DFT results

When NaNbTeS (space group R3m) is calculated with HSE06, the calculated lowest direct bandgap is 1.45 eV.